DFT results

| Formula | Symmetry | Case | Functional | Remark | Result |
|---|---|---|---|---|---|
| gaseous BH2(NHtBu) | - | name: (tert-butylamino)borane | PBE0-D3(BJ)//ωB97X-D3(BJ) | not checked against measurements | IP_ad 9.12 eV |
| low-density amorphous InGaZnO4 (5.53 g/cm³) | - | In atom (bonded to 6 O at 2.05 to 2.35 Å), defect-free, quenched sample 5 | r2SCAN with semicore states | such values missed their lab check, which had only other elements; a learned potential made the glass | ¹¹⁵In quadrupolar coupling constant C_Q -152 MHz |
| bare RuAl(110) | - | C atom (in C2H6FSi; bonded to 3 H and Si; one of 2 alike) of reacted SiMe3F (split into C2H6FSi (on Ru) and CH3 (on Ru)), coverage 1.00 per nm² | PBEsol ΔSCF on r2SCAN+rVV10 geometries | not checked against measurements; other products may be lower | core-level C 1s binding-energy shift (relative to C bonded to 3 H and Si in gaseous SiMe3F, after adding the adsorbate-free surface's work function) -1.67 eV |
| amorphous HfO2 with 6.7 OH/nm² | - | inhibitor layer of aniline (bound by aniline + OH* → C6H6N* + H2O), 1.19 nm² cell | HSE06-D3(BJ)//r2SCAN+rVV10 | r2SCAN+rVV10 missed its lab check on layers' densities and losses; one patch of a glass that a learned potential made | reaction energy per additional molecule on increasing the coverage from 0 to 0.8 nm⁻² 0.04 eV; reaction energy per additional molecule on increasing the coverage from 0.8 to 1.7 nm⁻² 0.06 eV; reaction energy per additional molecule on increasing the coverage from 1.7 to 2.5 nm⁻² 0.09 eV; reaction energy per additional molecule on increasing the coverage from 2.5 to 3.3 nm⁻² 0.15 eV |
| gas-phase reaction AsMe2Et → AsMe2 + Et | - | - | a collision-limit estimate on PBE0-D3(BJ) | not checked against measurements | upper-limit estimate of log10(k∞ / s⁻¹) at T = 200 °C -8.2; upper-limit estimate of log10(k∞ / s⁻¹) at T = 300 °C -3.4; upper-limit estimate of log10(k∞ / s⁻¹) at T = 400 °C 0.0 |
| a-In2O3 | - | In atom (bonded to 5 O; 3.83 Å from the defect) at an O vacancy (charge 0; the missing O was bonded to 3 In; nearest metals In at 1.7 Å, In at 2.0 Å, In at 2.6 Å, In at 3.8 Å and In at 3.8 Å) | r²SCAN | such values missed their lab check, which had only other elements; a learned potential made the glass; it may ionize in a larger cell | ¹¹⁵In quadrupolar coupling constant C_Q 209 MHz; η (EFG) 0.67 |
| otherwise H-covered 3C-SiC(001)-2×1 | - | reaction C2H2(g) → C2H2* (addition to dangling bonds; one C atom bonds to each site) at the two atoms of one dimer (bare Si and bare Si), 1.52 nm² cell | transition-state theory on RPBE//r2SCAN+rVV10 | r2SCAN+rVV10 missed its lab check on barriers; a barrierless path may exist; its electronic state is in doubt; the saddle may be that of another motion | log10 of the rate in s⁻¹ per unoccupied site for gas-phase reactant at 1 Torr crossing the barrier at 1600 °C 3.4 |
| gaseous SiHF3 | - | name: trifluorosilane | binary-encounter-Bethe (BEB) theory on Hartree-Fock orbitals with an ωB97M-V threshold | - | maximum total ionisation cross section by electron impact 5.21 Å² |
| alpha-quartz SiO2 | P3221 | C on O's site, in its lowest form at each charge | DD-r2SCAN | the supercell may bias an open shell's anisotropy; not checked against measurements | slope of the defect formation energy versus biaxial strain in the (001) plane (tensile positive) for charge state 0 -49 meV/%; rate of change of the formation energy with uniaxial-stress tensile strain along [100], q = 0, lowest value over orientations -51 meV/%; strain derivative of the defect formation energy for uniaxial stress along [100] (tensile strain positive), charge state 0, maximum over defect orientations -6 meV/% |
| gaseous SiH3(OiPr) | - | name: isopropoxysilane | binary-encounter-Bethe (BEB) theory on Hartree-Fock orbitals with an ωB97M-V threshold | not checked against measurements | ⟨σ_ion v⟩ for Maxwellian electrons at kT_e = 2 eV 1.7e-16 m³/s; ⟨σ_ion v⟩ for Maxwellian electrons at kT_e = 3 eV 1.7e-15 m³/s; ⟨σ_ion v⟩ for Maxwellian electrons at kT_e = 5 eV 1.4e-14 m³/s; ⟨σ_ion v⟩ for Maxwellian electrons at kT_e = 10 eV 8.1e-14 m³/s |
| the gas-phase dissociative ionization e⁻ + BH(OMe) → BH⁺ + OCH3 + 2 e⁻ | - | - | B2GP-PLYP-D3(BJ)//ωB97X-D3(BJ) | not checked against measurements | thermochemical threshold at 0 K 14.72 eV |
| alpha-aluminum | - | substitutional Y dopant (Y_Al) | RPBE | the same calculation in PBEsol missed its lab check | isotropic elastic dipole (positive for lattice expansion) 8.5 eV |
| cristobalite-like germanium diselenide | No. 122 | W dopant on a Ge site (W_Ge) | r2SCAN+rVV10 with HSE06 band edges | spin-orbit coupling matters here, and is left out; less sure for a partly filled d or f shell; a charge may not be stable | (+2/+1) defect level above the top of the valence band 0.21 eV; (+2/+1) defect level below the bottom of the conduction band 2.17 eV |
| a free-standing (111) film of 3 cation layers cut from monoclinic (P21/c) Hf0.5Zr0.5O2 | - | Hf and Zr in alternate planes, bare | HSE06 on r2SCAN+rVV10 geometries | not checked against measurements; the k-mesh can miss a band edge | VBM depth below the mean vacuum level of the two faces 7.77 eV; mean electron affinity of the two faces 2.37 eV; computed band-gap energy (counting any surface states) 5.41 eV |
| NH2/NH-terminated β-Si3N4(0001) (6.0 NH2 nm⁻², 6.0 NH nm⁻²) | - | band of the antisymmetric N-H stretch of hydrogen-bonded NH2 bonded to Si (the higher in wavenumber of 2 such; one mode per cell) at the reacting site after the step N-MoF5* + N2H4 → N-MoF4(NHNH2)* + HF (earlier: MoF6 binds at N-H and loses F as HF; one surface proton had also moved), 1.5 nm² cell | r2SCAN+rVV10 | the product may have lower forms | average length of the bonds undergoing the stretching vibration 1.006 Å; Cartesian force constant of the bonded pair projected onto the bond axis 43.4 eV/Å²; HB length (H...N) 2.33 Å |
| gaseous GeHCl2 | - | name: dichlorogermyl radical | binary-encounter-Bethe (BEB) theory on Hartree-Fock orbitals with an ωB97M-V threshold | not checked against measurements | position of the maximum in the electron ionisation cross-section 66 eV |
| HI decomposition (HI* → H* + I*) over O-modified Mo(110) with 10.7 O adatoms per nm² | - | 1.12 nm² cell | rev-vdW-DF2 | this method missed its lab check on clean surfaces' barriers; the layer rearranges into a lower form than its reference; the layer has a lower arrangement that the search missed; the saddle is mainly another motion than the bond's breaking | Ea of the reverse step, with the products adsorbed apart as the reference 2.06 eV |
| a-Al2O3 (7.2 F/nm²) | - | C atom (bonded to H and 2 C; one of 3 alike) of intact adsorbed pyridine, coverage 0.90 per nm² | HSE06 ΔSCF on r2SCAN+rVV10 geometries | not checked against measurements; one small patch, and a learned potential made the glass; the surface is metastable, as it has a lower form | core-level C 1s binding-energy shift (relative to C bonded to H and 2 C in gaseous pyridine, 1.39 and 1.39 Å from its heavy neighbours) 1.37 eV |
| TaHF + H⁺ + 2e⁻ channel in the electron ionization of gas-phase TaH2F | - | - | B2GP-PLYP-D3(BJ)//ωB97X-D3(BJ) | not checked against measurements; a ground state's spin is unsure | thermochemical threshold at 0 K 16.85 eV |
| Si-terminated TiSi(210) (lattice constants b < c < a) with adsorbed SiH3SiHSiH3 | - | - | rev-vdW-DF2 | - | nearest surface Ti distance from adsorbate Si 2.46 Å; nearest surface Ti distance from adsorbate H 1.88 Å; shortest bond from adsorbate Si to surface Si 2.46 Å; largest Si-H bond length inside the adsorbate 1.63 Å; d_max(Si-Si) within the adsorbate 2.58 Å |
| reaction Co(iPr-dad)2* → Co(iPr-dad)* + iPr-dad* on Si-terminated CoSi2(111) precovered with 4.0 I per nm² | - | 1.49 nm² cell, iPr-dad: 1,4-diisopropyl-1,4-diazabutadiene | r2SCAN+rVV10//rev-vdW-DF2 | the same calculation in rev-vdW-DF2 missed its lab check on clean surfaces' barriers; the path may rise further; only an estimate, as no saddle converged | barrier height from the adsorbed reactant to the transition state 1.31 eV; ETS − E(gas-phase reactant) 0.38 eV |
| alpha-SnO | P4/nmm | interstitial H next to interstitial H, charge +2, atom: O with 1 H at 0.99 Å, 3 Sn at 2.21 to 2.72 Å and 1 O at 2.72 Å, 1.0 Å from the defect | r²SCAN | - | net Bader charge on O in the ground state -1.34 e; defect-induced change in the Bader charge on oxygen -0.02 e |
| TiO2 (anatase, 8 f.u.) with In on 1 of the Ti sites and F on 1 of the O sites | - | lowest arrangement found, stress-free, space group Cmm2 | r2SCAN+rVV10 | not checked against measurements | normalised weight w_O at the valence band edge 0.96; Ti weight at the conduction band minimum (CBM) 0.98 |
| Si(100)-(2×1), with one Cl on each dimer atom | - | etch step (*Si)2(*SiCl)SiCl + H2O(g) + H2O(g) → (*Si)2(*SiCl)Si(OH) + HCl(g) + H2O(g) (H2O replacing Cl, with a second H2O as the proton's relay), 1.18 nm² cell | r2SCAN+rVV10 | - | final-state length of the newly formed Si–O bond 1.64 Å |
| bare Ru(0001) | - | reaction [C6H5N]H* + Ta(NMe2)5 → [C6H5N]Ta(NMe2)4* + HNMe2 (Ta(NMe2)5 = pentakis(dimethylamido)tantalum) at a full inhibitor layer of aniline (bound by aniline → C6H6N* + ½ H2; 1.9 per nm²), 1.57 nm² cell | r2SCAN+rVV10 | - | net Bader charge of the reacting H atom at the TS 0.48 e; net Bader charge of the reacting Ta atom at the TS 2.72 e |
| one Pd atom on free-standing pristine monolayer 1H-MoS2, at 4% biaxial tension | - | - | RPBE on r2SCAN+rVV10 geometries | the same calculation in r2SCAN+rVV10 missed its lab check | binding energy at the global-minimum site with respect to the free atom, positive if bound 1.76 eV; energy of the transition state for crossing the sheet, with the free atom as zero 1.70 eV |
| amorphous Ga-Zn oxide (Ga:Zn = 2:1) | - | O atom (bonded to 2 Ga and 1 Zn; 3.08 Å from the defect) at an O vacancy holding one H (charge +1; as H on metal; the missing O was bonded to 3 Ga; nearest metals Ga at 1.8 Å, Ga at 2.0 Å, Ga at 2.3 Å, Zn at 3.2 Å and Ga at 3.3 Å) | HSE06 on r2SCAN geometries | such values missed their lab check; a learned potential made the glass | oxygen-17 quadrupolar coupling C_Q 4.86 MHz |
| the gas-phase reaction RuCp(allyl)(CO) + NH3 → Ru(allyl)(NH2)(CO) + CpH | - | - | r2SCAN-D4//PBE0-D3(BJ) | not checked against measurements | ΔrH(298 K) 202.0 kJ mol⁻¹ |
| gas-phase ligand-exchange reaction Al(CH3)2Cl + AlH3 → AlH(CH3)2 + AlH2Cl | - | - | ωB97X-D3(BJ) | - | newly formed Al–H bond distance in product 1 1.59 Å; Mayer bond index for the Al-H bond formed in the first product 0.94; q_Hirshfeld(Al) in product 1 0.55 e; d(Al–Cl) of the new bond in the second product 2.10 Å; Al–Cl Mayer bond order in the second product (new bond) 1.18; charge on the aluminum centre in the second product by Hirshfeld partitioning 0.52 e |
| nitrogen at a coherent Σ3 (111)[1-10] twin boundary in face-centered cubic copper | - | interstitial, 1.51 solute atoms per nm² | LAK + Landauer transport | the same calculation in r2SCAN missed its lab check on pure metals' clean boundaries; may not be converged | added area-specific resistance vs. the undoped boundary 0.241 fΩ m²; areal resistance 0.267 fΩ m²; mean electron reflectivity 22.9 %; Landauer conductance per unit area 0.8589 ×10¹⁵ S/m² |
| gas-phase dissociation GeMe2(NMe2)⁻ → GeMe2⁻ + NMe2 | - | - | ωB97M-V//ωB97X-D3(BJ) | not checked against measurements | dissociation energy at 0 K 2.80 eV |
| gaseous CoCp(CO)(NCMe) | - | NCMe: acetonitrile | ωB97M-V//PBE0-D3(BJ) | a ground state's spin is unsure | ground-state multiplicity 1 |